DFT results

Crystal & Space group & Case & Functional & Remark & Result \\
\hline
hexagonal lanthana & - & O vacancy adjacent to a Sr atom occupying a La lattice site & HSE06 & - & binding energy (positive if they attract) (Fermi level at mid-gap) 0.37 eV; binding energy (positive if they attract) (Fermi level at the conduction band's bottom) -0.22 eV; binding energy (positive if they attract) (between neutral defects) 3.85 eV \\
In$_{2}$S$_{3}$ (indium(III) sulfide) & R-3c & self-localized hole & r2SCAN & no self-trapped carrier was found & trapping energy 0.00 eV \\
Fe$_{2}$TlS$_{2}$ & Cmcm & (150)-oriented surface, top layer S, then TlFe$_{2}$, from the bulk band edges & HSE06 & - & ionization potential 4.45 eV \\
FePd$_{0.5}$Ni$_{0.5}$ & P4/mmm & disordered solid solution & r2SCAN & - & mean nearest neighbour distances (Fe–Pd) 2.63 Å; mean nearest neighbour distances (Fe–Ni) 2.57 Å; mean nearest neighbour distances (Pd–Pd) 2.67 Å; mean nearest neighbour distances (Pd–Ni) 2.61 Å; mean nearest neighbour distances (Ni–Ni) 2.57 Å \\
Ga$_{4}$BaO$_{7}$ & Pmn2$_{1}$ & La atom occupying a Ba lattice site & HSE06 & - & transition level above valence band (+1/0) 4.55 eV; transition level below conduction band (+1/0) 0.03 eV \\
B$_{2}$AsP & I-42d & (110)-oriented surface, top layer B$_{2}$AsP, then B$_{2}$AsP & r2SCAN & - & empty surface states below conduction bottom 0.81 eV; tensile surface stress averaged over directions 0.2 N/m \\
WLuO$_{4}$Cl & P-1 & (111)-oriented surface, top layer LuO, then OCl & r2SCAN & - & tensile surface stress averaged over directions -0.1 N/m \\
CsBiGeS4 & P21/c & (001) surface, ending in Cs over S, from the bulk band edges & r2SCAN+rVV10 & - & ionization potential 3.99 eV \\
wurtzite gallium nitride & P6$_{3}$mc & Li interstitial adjacent to a Li atom occupying a Ga lattice site & r2SCAN & - & binding energy (positive if they attract) (Li_Ga(-1) + Li_i(+1) → Li_Ga–Li_i(0)) 1.22 eV; binding energy (positive if they attract) (Li_Ga(-2) + Li_i(+1) → Li_Ga–Li_i(-1)) 1.72 eV \\
monoclinic zirconium dioxide & - & Mg atom occupying a Zr lattice site adjacent to a Cl atom occupying an O lattice site & PBE0 & the host may rearrange around Cl_O(+3) & binding energy (positive if they attract) (Cl_O(+3) + Mg_Zr(0) → Cl_O–Mg_Zr(+3)) 1.56 eV \\
AuBa & Pnma & (001)-oriented surface, top layer AuBa, then AuBa & r2SCAN & - & work function 2.27 eV \\
perovskite lanthanum scandate & - & Sc vacancy, growth conditions giving the lowest defect formation energy & r2SCAN with HSE06 band edges & - & formation energy with Fermi level in mid gap 0.45 eV \\